Calculated properties

Pt5P5HS5Cl2 [Cc], (510) face
functional: r²SCAN
surface energy: 0.82 J/m²

CsFeF6 [R-3], (01-12) face
functional: r2SCAN+U
surface energy: 0.15 J/m²

TaIr [Pmma], (311) face
functional: r²SCAN
remark: perhaps lowered by a distortion
surface energy: 2.57 J/m²

Rb6BaBi7O21 [R-3], (13-41) face
functional: r²SCAN
surface energy: 0.90 J/m²